[r²SCAN+rVV10] HgK₂Po (No. 225): electron effective mass m* = 0.34 m₀
[r²SCAN+U] Cu(VO)2(PO4)2 (P21/c): electron effective mass m* = 13.00 m₀
[r²SCAN+rVV10] C₁₀H₈Cl₂MnN₂ (No. 50): electron effective mass m* = 3.80 m₀
[r²SCAN] AgO₅SnV (No. 15): electron effective mass m* = 1.30 m₀
[r²SCAN] CsTlTiO3 (Cmcm): electron effective mass m* = 1.70 m₀
[r²SCAN+U] CuF₄Ni (No. 65): electron effective mass m* = 2.20 m₀
[r²SCAN+rVV10] C10H12CoN6O6 (C2/c): electron effective mass m* = 14.00 m₀
[r²SCAN] HK (No. 225): electron effective mass m* = 0.53 m₀